Computed values

## Cs3AsO3 (P213)
r²SCAN+rVV10 results
nearest-neighbour bond length d(As–O): 1.76 Å
nearest-neighbour bond length d(Cs–O): 2.86 Å

## Hf6CoZn5 (Immm)
r²SCAN results
5d-projected local density of states at the Fermi level per eV per hafnium atom: 0.78
3d-projected local density of states at the Fermi level per eV per cobalt atom: 0.19
3d-projected local density of states at the Fermi level per eV per zinc atom: 0.011

## Pd12PtCu3 (P4/mmm)
r²SCAN results
4d-projected local density of states at the Fermi level per eV per palladium atom: 1.24
5d-projected local density of states at the Fermi level per eV per platinum atom: 1.69
3d-projected local density of states at the Fermi level per eV per copper atom: 0.20

## KCaCuCl4 (P21/m)
HSE results
calculated minimum direct band gap: 4.57 eV
calculated SOC-corrected band gap: 4.47 eV